DFT results

We ran r2SCANh on monoclinic PbHf7(CN2)16 (C2) and found that its cell volume per atom is 16.1 Å³ per atom.

We ran r2SCAN+U on cubic LaW4O12 (Im-3m) (remark: the magnetic order is undecided) and found that its largest atom-resolved magnetic moment is 0.09 μB, its μ_0M_s is 0.03 T, its magnitude of the spin polarization at the Fermi level is 9 % and its energy change from FM to the most stable non-FM ordering is 2 meV per magnetic atom.

We ran DFT (r2SCAN) on tetragonal Hf7Zn6 (I4/mmm) and found that its crystal density is 11.60 g/cc, its decomposition energy ΔE_d (compound minus competing phases) is 8 meV/atom, its cohesive energy is 4.33 eV/atom and its total density of states (TDOS) at E_F is 0.31 per eV per atom.

When the (10-10) surface of Zr2IrAl3 (P63/mmc) is calculated with DFT (r2SCAN), the work function φ is 3.68 eV.

When the (310) surface of antiperovskite Ni3CdN (no spin) is calculated with DFT (LDA), the work function φ is 4.96 eV.

When CaNbPd6 (P4/mmm) is calculated with DFT (r2SCAN), the net magnetization is 0.00 Bohr magnetons per atom.

We ran r2SCAN with spin-orbit coupling on hexagonal NaHg2O2I (P6_222) and found that its CBM Rashba splitting parameter calculated with r²SCAN is 0.02 eV Å and its valley splitting energy at the top of the valence band with the r2SCAN meta-GGA is 0.000 meV.

We ran DFT (r2SCAN) on ZnSc8In4O18 (P-3) (no spin) and found that its cell volume per atom is 12.3 Å³ per atom.

When the (11-20) surface of trigonal Li5Cu2Ge2 (P-3m1) is calculated with DFT (r2SCAN) (remark: on (11−20), O next to Li, H to Ge and Li), the r2SCAN E_act for H2O_ads dissociation is 0.21 eV and the r2SCAN TS energy for H2O dissociation relative to the gas-phase molecule and clean surface is -0.82 eV.

We ran r2SCAN+rVV10 on the (111) surface of tetragonal PtTe (P4_2/m) and found that its work function φ is 4.80 eV.

We ran DFT (PBEsol) on Ta2Al4C5 (R-3m) and found that its bulk modulus is 219 GPa.

We ran DFT (PBEsol) on Hf3Al4C6 (R-3m) and found that its bulk modulus is 203 GPa.

When monoclinic K2GeSe4 (P2_1/c) is calculated with DFT (r2SCAN), the electronic contribution to the dielectric constant from r2SCAN is 4.71.

When monoclinic Y4Ir2Pb5 (P2/m) is calculated with DFT (r2SCAN), the cell volume per atom is 25.9 Å³ per atom.

When the (10-12) surface of Hf2GeN (P63/mmc) is calculated with DFT (PBEsol), the γ_surf is 1.95 J/m^2.

When tetragonal ZrTa3C4 (I4/mmm) is calculated with DFT (LDA), the bulk modulus is 331 GPa.

When cubic Ga8As7N (F-43m) is calculated with hybrid DFT (HSE06), the crystal density is 5.36 g/cc and the decomposition energy ΔE_d (compound minus competing phases) is 141 meV/atom.

When tetragonal Ag2CuAsSe4 (I-42m) is calculated with DFT (r2SCAN), the net magnetization is 0.00 Bohr magnetons per atom.

We ran DFT (r2SCAN) on orthorhombic Ti3SnC (Cmcm) and found that its γ (most stable face and termination) is 1.48 J/m^2.

When orthorhombic Y5Pd2Te2 (Cmcm) is calculated with DFT (r2SCAN), the mean specific surface energy of the Wulff polyhedron is 0.74 J/m^2, the percentage of total facet area from the dominant form in the equilibrium morphology is 36 %, the particle flatness (Wulff model) is 1.374, the elongation of the equilibrium crystal habit is 1.22, the equilibrium morphology sphericity is 0.87 and the formation energy E_f of 5 nm NPs is -0.914 eV/atom.

When rhombohedral GaAlSb2 (R3m) is calculated with DFT (PBEsol), the computed energy gap is 0.29 eV.

When the (001) surface of monoclinic W3Al2Si4 (C2) is calculated with DFT (r2SCAN), the γ_surf is 2.21 J/m^2.

When hexagonal LaRu3B2 (P6/mmm) is calculated with DFT (PBEsol), the rigidity modulus is 106 GPa and the elastic modulus (E) is 275 GPa.

We ran hybrid DFT (HSE06) on MgGeF6 (R-3) and found that its computed smallest direct band-gap energy E_g,dir is 8.73 eV.

When the (100) surface of LiTi2S4 (C2/m) is calculated with DFT (r2SCAN), the γ_surf is 0.31 J/m^2.

When D03-ordered triiron aluminide is calculated with DFT (r2SCAN), the cell volume per atom is 12.1 Å³ per atom.

When orthorhombic NdB (Cmcm) is calculated with r2SCAN+D4, the crystal density is 6.25 g/cc, the decomposition energy ΔE_d (compound minus competing phases) is 24 meV/atom and the total density of states (TDOS) at E_F is 0.71 per eV per atom.

In the lab, Zn2In2O5 (phase not stated) shows a band gap of 2.8 eV (n-type conducting). We ran hybrid DFT (HSE06) on rhombohedral Zn2In2O5 (R3m) and found that its computed smallest direct band-gap energy E_g,dir is 2.47 eV, its computed band gap with SOC is 2.46 eV, its crystal density is 6.29 g/cc and its decomposition energy ΔE_d (compound minus competing phases) is 86 meV/atom.

When the (01-12) surface of rhombohedral Y3MnCo8 (R-3m) is calculated with DFT (r2SCAN), the γ_surf is 1.71 J/m^2.

We ran hybrid DFT (HSE06) on monoclinic Lu7Y8InO16(O2)8 (Cm) and found that its computed band gap with SOC is 5.29 eV.

When the (010) surface of monoclinic Cu2CdSiS4 (Pc) is calculated with HSE06, as a correction to r2SCAN+rVV10, the ionization energy of the lowest-energy surface (HSE06) is 5.85 eV and the HSE06 electron affinity is 3.31 eV.

When tetragonal Zr3BiTe (P4/nmm) is calculated with r2SCAN+rVV10, the mean specific surface energy of the Wulff polyhedron is 0.48 J/m^2, the percentage of total facet area from the dominant form in the equilibrium morphology is 67 %, the particle flatness (Wulff model) is 4.545, the elongation of the equilibrium crystal habit is 1, the equilibrium morphology sphericity is 0.64 and the formation energy E_f of 5 nm NPs is -0.411 eV/atom.